DFT results

compound, case, method, remark, E_seg vs. substitutional solute in bulk Mo (E_seg < 0: segregation favored) [eV]
calcium solute at the Σ3[1-10](112) symmetrical tilt grain boundary in body-centered cubic molybdenum, "segregation site: most open Mo, boundary area per solute atom = 0.73 nm²", DFT (r2SCAN), this method missed its lab check, -0.15